diamond-cubic Ge, substitutional Fe, at the measured lattice, charge -2, spin 2, about D2d symmetry, nucleus: Fe with 4 Ge at 2.40 Å, part of the defect and with the most spin by DD-PBE0 on HSE06 geometries -> atomic spin population (Voronoi partitioning) 3.224 electrons
ZrSiO4 (I41/amd), Al on Si's site next to interstitial H, charge +1, spin 1/2, about C1 symmetry by HSE06 hybrid DFT -> N↑ − N↓ summed over all Al atoms 0.00 electrons, N↑ − N↓ summed over all H atoms 0.00 electrons, N↑ − N↓ summed over all O atoms 1.03 electrons, N↑ − N↓ summed over all Si atoms 0.00 electrons, N↑ − N↓ summed over all Zr atoms -0.02 electrons
TaSi2 (P6222), interstitial S atom, lowest-energy S defect, S replaces Si by kick-out, CN = 3 Si + 4 Ta, off-lattice displacement of host Si by r2SCAN meta-GGA (remark: rough, from a coarse k-mesh) -> defect relaxation volume 18.1 Å³
SiH4* → SiH3* + H* on Co/Si-terminated CoSi(100) with 1.9 Cp/nm² preadsorbed, lateral cell area: 1.56 nm² by harmonic transition-state theory on r2SCAN+rVV10//rev-vdW-DF2 (remark: the same calculation in rev-vdW-DF2 missed its lab check on clean surfaces' barriers; the slab's lower magnetic state isn't used) -> log10 k_fwd (s⁻¹) at 200 °C 11.9, log10 k_fwd (s⁻¹) at 300 °C 12.2, log10 k_fwd (s⁻¹) at 400 °C 12.4, log10(k_rev/s⁻¹) at 300 °C, per site at unit coverages 8.0, log10 of the unblocked reaction probability per gas-surface encounter at 300 °C (no blocking by the layer) 0.0
amorphous Ga-Zn oxide (Ga:Zn = 5:1), Zn atom (bonded to 4 O; 3.79 Å from the defect) at an O vacancy (charge +2; the missing O was bonded to 2 Ga and 1 Zn; nearest metals Ga at 1.6 Å, Ga at 2.4 Å, Zn at 2.8 Å, Ga at 3.4 Å and Ga at 3.6 Å) by HSE06 on r2SCAN geometries (remark: such values missed their lab check; a learned potential made the glass) -> nuclear quadrupole coupling constant C_Q of ⁶⁷Zn 11.1 MHz
water-induced Si–O bond scission in aqueous Si(OH)F2-OSiH3 (a molecular model of SiO2), extra explicit H2O: 2, medium: pure water, mechanism: associative by r2SCAN-D4/SMD//B3LYP-D4 (remark: this method missed its lab check; the change with temperature is unreliable) -> log10 of the pseudo-first-order Eyring rate constant per bond in s⁻¹ at 80 °C in pure water 4.2, log10 of the pseudo-first-order Eyring rate constant per bond in s⁻¹ at 160 °C in pure water 4.3
InGaZnO4 (P2/m), N on O's site next to N on O's site, Ga and Zn ordered in rows, charge -1, spin 1/2, on the O site with 2 Ga and 2 Zn at a mean 2.03 Å and the O site with 2 Ga and 2 Zn at a mean 2.03 Å, about C1 symmetry, nucleus: O with 2 Ga at 1.87 to 2.19 Å and 2 Zn at 1.97 Å, 2.77 Å from the atom with the most spin by r2SCAN on HSE06 geometries (remark: in a test radical the isotropic part was over 25% off the all-electron value) -> isotropic hyperfine parameter a for ¹⁷O -13.6 MHz, anisotropic ¹⁷O hyperfine coupling constant b (A∥ = a + 2b) -5.96 MHz
Al3Sc (Pm-3m), L12 structure, in tension along [221], other stresses relaxed by r2SCAN meta-GGA (remark: this method missed its lab check) -> ideal tensile strength σ_ideal at the first Cauchy stress maximum 12.6 GPa, ideal strength to Young's modulus ratio 0.064